Computed values

SCAN+rVV10 predicts that the LaCoAl (010) surface [P21/c, No. 14] (8.8 Å thick) has a density of states within about 0.2 eV of the Fermi energy of 0.654 states/eV per atom.